HSE06 gives the (11-20) facet of rhombohedral ordered LiCl₀.₅I₀.₅ (R-3m) (t_film = 4.0 Å) an electron affinity of 1.8 eV.

SCAN predicts that a (010) film of YScInN3 (about 7 Å thick (on the ordered crystal's own axes), with Ga for the outermost Y) has an electron affinity of 4.2 eV.